Calculated properties

| formula | space group | case | functional | remark | result |
|---|---|---|---|---|---|
| single Cs atom on free-standing monolayer 1H-WSe$_{2}$ with a V_WSe3 vacancy complex (one W and three neighbouring Se, cut from the upper face) | - | in its adsorbed configuration, reached from the upper face | r2SCAN+rVV10 | this method missed its lab check | h above the central plane of the sheet 3.56 angstrom |
| Si(111), with one OH on each top Si atom | - | etch step (*Si)3Si(OH) + HF(g) → (*Si)2SiF(OH) + *SiH (HF breaking the Si-Si back bond), 1.15 nm² cell | RPBE//r2SCAN+rVV10 | r2SCAN+rVV10 missed its lab check on barriers | forward barrier from the adsorbed state 1.86 eV; TS energy relative to isolated reactants 1.46 eV; backward activation energy E$_{a}$,b 1.54 eV |
| reaction Ti(N(CH3)2)2Cl2* → Ti(N(CH3)2)Cl2* + N(CH3)2* on Al-terminated Al3Ti(110) precovered with 17.1 H per nm² | - | supercell area of 1.4 nm² | rev-vdW-DF2 | the layer rearranges into a higher form than its reference, and a lower one may exist; the search may have missed a lower arrangement of the layer | d$_{TS}$(Ti-N), breaking bond 3.40 angstrom; abs(ν$_{imag}$) at the TS, rigid slab 42 cm⁻¹; net Bader charge of the adsorbate at the transition state -0.70 e; change in forward activation energy on including zero-point energy -0.04 eV |
| thermal ALD of Mo5Si3 on Si-terminated Mo5Si3(110) from Mo(N(CH3)2)4, then SiH2I2 | - | doses: 10 Pa for 2 s then 100 Pa for 10 s, with 5 s purges | a mean-field microkinetic model on rev-vdW-DF2 (worse than guessing on published processes) | this model missed its lab check; growth from the precursor alone may be false; the model has no sink for the precursor's carbon, so any that stays limits growth; some by-products' volatility is assumed; no growth of Mo5Si3, with solid SiC favoured; that may be false, as this functional puts deposition too far uphill | net growth per cycle (GPC) of Mo at 100 °C 0.00 atoms/nm²; net growth per cycle (GPC) of Si at 100 °C 0.00 atoms/nm² |
| 4H-SiC | P63mc | Mg on Si's site next to interstitial C, 4H polytype, charge -1, spin 1/2, on the quasi-cubic site of Si, about Cs symmetry, nucleus: Si with 5 C at 1.85 to 1.95 Å, 1.95 Å from the atom with the most spin | PBEsol on HSE06 geometries | - | net unpaired spin inside the atomic Voronoi polyhedron 0.057 electrons |
| sapphire (Al$_{2}$O$_{3}$) | - | $\mathrm{Zn_{Al}}$–$\mathrm{H_{i}}$, net magnetization 0 μB (q = 0), 1 μB (q = -1), metastable geometry for q = 0 | DD-r2SCAN | one charge is never the lowest (negative U) | (0/-) thermodynamic transition level above the valence band edge 7.42 eV; (0/-) thermodynamic transition level below the conduction band edge 2.73 eV |
| an extra Nb atom in amorphous Ru37Ta37N26 | - | relaxed from the largest voids, mean over sites | r2SCAN | a learned potential made the glass | Bader charge of Nb at its equilibrium site 1.58 e; atoms-in-molecules (AIM) volume of Nb at its stable site 12.2 Å3; magnetic moment of Nb at rest (not at a saddle point) 0 Bohr magnetons; d$_{NN}$ of Nb at its relaxed site 2.07 angstrom |
| bare Al(111) slab | - | Cl atom (bonded to Ta, and to Al of the surface; Cl-Ta 2.50 Å, Cl-surface Al 2.32 Å; one of 2 alike) of intact adsorbed TaCl5, adsorbed at an areal density of 0.91/nm² | r2SCAN ΔSCF on r2SCAN+rVV10 geometries | its lab check passed, but had no case like this | Cl 2p3/2 BE (vs. E$_{F}$, one-point calibration to experiment) 199.05 eV |
| InGaZnO$_{4}$ (R3m) containing 1.4×10²¹ cm⁻³ of Tl_Zn defects (11.1% of Zn sites) | - | Ga and Zn on separate crystal planes, periodically arranged neutral dopants, cell fixed to the undoped r2SCAN one, spin-orbit interaction omitted | HSE06 on r2SCAN geometries | not checked against measurements | calculated undoped host band gap 2.995 eV |
| tetragonal HfSiO$_{4}$ | I4$_{1}$/amd, tetragonal | $\mathrm{Al_{Si}}$–$\mathrm{N_{O}}$, charge +1, spin 1/2, about C1 symmetry, nucleus: Si with 4 O at 1.60 to 1.75 Å, 2.55 Å from the atom with the most spin | r2SCAN on HSE06 geometries | this charge is never the stable one | net unpaired spin inside the atomic Voronoi polyhedron 0.009 electrons |
| diffusion of the interstitial B along the Σ5 (210)[001] symmetric tilt grain boundary in L12 Al3Sc | - | - | RPBE | not checked against measurements | ΔE$_{seg}$ (reference: same defect in bulk Al$_{3}$Sc, negative = segregation favored) -0.71 eV |
| ZrO$_{2}$:Ho (18.8 cat%) in the monoclinic P21/c phase with compensating V_O on 4.69% of sites | - | fully relaxed, single Zr$_{26}$Ho$_{6}$O$_{61}$ SQS | r2SCAN | not checked against measurements; 4f levels left out | calculated band gap E$_{g}$ (counting any defect levels) 4.07 eV |
| ($\bar{1}$11)-oriented monoclinic HfO$_{2}$ after surface hydroxylation (2.3 × 10¹⁴ terminal and 2.3 × 10¹⁴ bridging OH groups/cm²) | - | surface O atom (bonded to H and Hf, and to Ga of the adsorbate; 0.1 Å above the adsorbate-free surface's top heavy atom) beside the adsorbed product of the step O-GaEt2* + H2O → O-GaEt(OH)* + C2H6 (earlier: GaEt3 binds at O-H and loses Et as C2H6), adsorbed at an areal density of 0.76/nm² | r2SCAN on r2SCAN+rVV10 geometries | the product may have lower forms | initial-state Bader charge of O (no core hole) -1.31 e; O Bader charge (core-hole state, incl. hole charge) -0.82 e |
| bixbyite In2O3 | Ia-3 | Y on In's site, C2-symmetric In site, charge +2, no free-carrier scattering, 1e20 defects/cm³ | HSE06 (partly with r2SCAN force constants) + T-matrix and Boltzmann transport | the same calculation in r2SCAN missed its lab check on dopants that give free carriers | lattice thermal conductivity at 300 K with defect scattering from the mass difference only 12.7 W/(m K) |
| monoclinic BiSbTe$_{3}$ | P2/m, monoclinic | $\mathrm{Ge_{Bi}}$, ordered phase of the alloy | r2SCAN+rVV10 with HSE06 band edges + a hydrogenic model with r2SCAN's band mass | an unsure finite-size correction; spin-orbit coupling matters here, and is left out; this method missed its lab check | (0/-) thermodynamic transition level above the valence band edge 0.00 eV; (0/-) thermodynamic transition level below the conduction band edge 0.60 eV |
| pristine β-Ga$_{2}$O$_{3}$(010) | - | F atom (in F3Si; bonded to Si; one of 2 alike) of reacted SiF4 (split into F3Si (on Ga and O) and F (on Ga)), adsorbed at an areal density of 0.73/nm² | PBEsol ΔSCF on r2SCAN+rVV10 geometries | not checked against measurements; the surface is metastable, as it has a lower form; other products may be lower | F 1s core-level shift (CLS) from the line of F bound to Si in gas-phase SiF$_{4}$ -1.28 eV |